With DD-PBE0 on HSE06 geometries, we obtain for a pair made of Hf at the La position and interstitial O in hexagonal La2O3 [P-3m1, trigonal] (charge +2, spin 1/2, about C1 symmetry, nucleus: La with 7 O at 2.35 to 2.75 Å, 2.75 Å from the atom with the most spin) a net spin on the atom (in its Voronoi cell) of -0.009 electrons.
Calculations on the etch step (*O)ZrF3 + HCl(g) → *OH + ZrClF3(g) (HCl breaking the last Zr-O back bond; once the site has reacted with 2 HF; Zr in place of the reacting Si atom; the site also has a dative bond to *OH) on α-cristobalite SiO2(101) at a single-silanol coverage of 4.9 groups/nm² (1.63 nm² slab model) with transition-state theory on HSE06-D3(BJ)//r²SCAN+rVV10 (remark: r2SCAN+rVV10 missed its lab check on barriers; the products lie above the transition state) yield a log10 of the rate of crossing the barrier in s⁻¹ (from the gas at 1 Torr, per free site, 25 °C) of -1.9, a log10 of the rate of crossing the barrier in s⁻¹ (from the gas at 1 Torr, per free site, 250 °C) of -0.2, a log10 of the rate of crossing the barrier in s⁻¹ (from the gas at 1 Torr, per free site, 600 °C) of 0.7, a log10 of the rate constant of crossing the barrier in s⁻¹ (from the adsorbed state, 25 °C) of 4.3 and a log10 of the rate constant of crossing the barrier in s⁻¹ (from the adsorbed state, 250 °C) of 7.6.
Calculations on interstitial Co in ceria (CeO2) [Fm-3m, cubic] (under the most favourable growth conditions for the dopant, Δμ_Co = 0 eV relative to the elemental phase) with r²SCAN with HSE06 band edges (remark: a lower state may be missing; an unsure finite-size correction; not checked against measurements) yield a formation energy with Fermi level at valence band top (charge +5) of -4.74 eV.
Calculations on a pair made of antisite Si on the C sublattice and interstitial C in 4H-SiC [P63mc, hexagonal] (4H polytype, charge +1, spin 1/2, on the quasi-cubic site of C, about Cs symmetry, nucleus: C with 4 Si at 1.82 to 1.87 Å, 2.7 Å from the atom with the most spin, mean of 2 alike) with HSE06 (remark: this charge is never the stable one) yield an isotropic ¹³C hyperfine coupling a of 13.3 MHz, an axial ¹³C hyperfine coupling b (A∥ = a + 2b) of 1.94 MHz, a net spin on the atom (in its Voronoi cell) of 0.017 electrons, a net s spin on the atom (in its PAW sphere) of 0.002 electrons and a net p spin on the atom (in its PAW sphere) of 0.007 electrons.